Simulation summary

compound	case	theory	remark	¹³⁹La Fermi contact hyperfine coupling [MHz]	¹³⁹La dipolar hyperfine term A_dip (A∥ = A_iso + 2A_dip) [MHz]
hexagonal La2O3	O-site vacancy, charge -2, spin 1, on the O site with 4 La at a mean 2.39 Å, about C3v symmetry, nucleus: La with 7 O at 2.36 to 2.78 Å, 5.43 Å from the atom with the most spin, mean of 3 alike	PBEsol on HSE06 geometries	hardly checked against measurements for such a metal; the orbital term is left out, and may be large; the isotropic part lacks core polarization	-6.66	1.29